According to HSE06, a vanadium dopant on an yttrium site in trigonal YOF (Δμi = 0 for all elements, relative to the elemental phases) (remark: a hybrid suits this metal reservoir poorly; not checked against measurements) has a formation energy at the VBM for charge state -2 of 14.52 eV and a formation energy at the VBM for charge state -3 of 20.94 eV.
At the r²SCAN with HSE06 band edges level, the Cu_{La} defect in hexagonal La2O3 (P-3m1) (under the most favourable growth conditions for the dopant, Δμ_Cu = -0.62 eV and Δμ_La = -7.53 eV relative to the elemental phases) (remark: not checked against measurements) shows a formation energy at the VBM for charge state +3 of -1.28 eV, a formation energy at the VBM for charge state +2 of -0.49 eV, a formation energy at the VBM for charge state +1 of 1.05 eV, a formation energy at the VBM for charge state 0 of 1.74 eV, a formation energy at the VBM for charge state -1 of 3.62 eV and a formation energy at the VBM for charge state -2 of 6.07 eV.
According to r²SCAN with HSE06 band edges, the Ta_{i} defect in ordered Mg0.25Zn0.75Se (P-43m) (atomically ordered alloy, growth limit most favourable to defect formation, tantalum chemical potential of -0.06 eV measured from the element) (remark: a lower state may be missing; not checked against measurements) has a formation energy at the VBM for charge state +2 of 0.87 eV, a formation energy at the VBM for charge state +1 of 2.83 eV, a formation energy at the VBM for charge state 0 of 5.36 eV, a formation energy at the VBM for charge state -1 of 7.80 eV and a formation energy (EF = Eg/2) of 3.51 eV.
At the r²SCAN with HSE06 band edges level, the As_{i} defect in ordered Ga0.25Al0.75P (P-43m) (atomically ordered alloy, growth limit most favourable to defect formation, arsenic chemical potential of 0 eV measured from the element) (remark: a lower state may be missing; not checked against measurements) shows a formation energy at the VBM for charge state +2 of 2.48 eV, a formation energy at the VBM for charge state +1 of 2.58 eV, a formation energy at the VBM for charge state 0 of 4.16 eV, a formation energy at the VBM for charge state -1 of 5.65 eV and a formation energy (EF = Eg/2) of 3.73 eV.